Computed values

We ran HSE06 on the (100) surface plane of lead tin selenide Pb<sub>4</sub>SnSe<sub>5</sub> (space group I4/mmm, tetragonal) (8.6 Å thick film) and found that its electron affinity is 3.50 eV.